Computed values

Cu₀.₃₇₅Ag₀.₆₂₅GaSe₂ (space group I4̄2d), randomly substituted solid solution
functional: r2SCAN meta-GGA
atomic volume: 23.7 Å³/atom

Sc0.5Ca0.5Si (space group Cmcm), random alloy
functional: r2SCAN meta-GGA
atomic volume: 20.6 Å³/atom

cubic In₈IrO₈ (space group Fm3̄m)
functional: r2SCAN meta-GGA
atomic volume: 15.9 Å³/atom

BaCo0.25Mg0.75F4 (space group Cmc21), random alloy
functional: r2SCAN+U
atomic volume: 14.6 Å³/atom

triclinic GeTeSe (space group P1)
functional: r2SCAN+rVV10
atomic volume: 30.9 Å³/atom

Co₀.₂₅Zn₀.₇₅TiO₃ (space group R3̄), randomly substituted solid solution
functional: r2SCAN+U
atomic volume: 10.3 Å³/atom

AgGa3As2Se2 (space group P-4m2)
functional: r2SCAN meta-GGA
atomic volume: 23.9 Å³/atom

GeSnSe (Ge content 62.5%) (space group Pnma), randomly substituted solid solution
functional: r2SCAN+rVV10
atomic volume: 25.1 Å³/atom

rhombohedral NpBr₂F (space group R3m)
functional: r2SCAN+rVV10
atomic volume: 25.9 Å³/atom

Ru₀.₂₅Ti₀.₇₅ (space group P6₃/mmc), randomly substituted solid solution
functional: r2SCAN meta-GGA
remark: The cell didn't keep the structure that is given, since the atoms of one kind of site moved 0.43 Å together, its atoms lie 0.42 Å (rms) from their sites and it was strained by 11%, so its values are those of a distorted form
atomic volume: 15.8 Å³/atom

Ni2Si0.375Ge0.625O4 (space group Fd-3m), random alloy
functional: r2SCAN+U
atomic volume: 9.7 Å³/atom

ZnSn(As₀.₈₉₆P₀.₁₀₄)₂ (space group I4̄2d), randomly substituted solid solution
functional: r2SCAN+rVV10
atomic volume: 24.7 Å³/atom

orthorhombic Nb₂AsS₁₀ (space group P2₁2₁2)
functional: r2SCAN+rVV10
atomic volume: 25.5 Å³/atom

rhombohedral NaTlSn₂F₆ (space group R3)
functional: r2SCAN+rVV10
atomic volume: 19.1 Å³/atom

SnTe₀.₂₃₃As₀.₇₆₇ (space group Fm3̄m), randomly substituted solid solution
functional: r2SCAN+rVV10
remark: The cell didn't keep the structure that is given, since the atoms of one kind of site moved 0.17 Å together and it was strained by 5%, so its values are those of a distorted form
atomic volume: 25.9 Å³/atom

Cd₀.₂₅Zn₀.₇₅GeAs₂ (space group I4̄2d), randomly substituted solid solution
functional: r2SCAN+rVV10
atomic volume: 22.9 Å³/atom